DFT results

elementary step Ru(CO)5* ⟶ Ru(CO)4* + CO* on RuAl(100) (Al termination) precovered with 6.2 CO/nm², slab area 1.61 × 10⁻¹⁴ cm² per cell
functional: rev-vdW-DF2
stretched Ru-C bond length in the TS geometry (bond breaking): 2.46 Å
magnitude of the TS imaginary frequency with the slab atoms held fixed: 95 cm-1
net QTAIM charge on the adsorbate in the transition state: -2.08 e
ZPE(TS) − ZPE(reactant state): -0.03 eV

reaction Ru(acac)2(CO)2* → Ru(acac)2(CO)* + CO* on Ru(10-15) precovered with 1.2 acac per nm², 1.69 nm² cell, acac: acetylacetonate
functional: rev-vdW-DF2
stretched Ru-C bond length in the TS geometry (bond breaking): 2.38 Å
magnitude of the TS imaginary frequency with the slab atoms held fixed: 190 cm-1
net QTAIM charge on the adsorbate in the transition state: -1.40 e
ZPE(TS) − ZPE(reactant state): -0.02 eV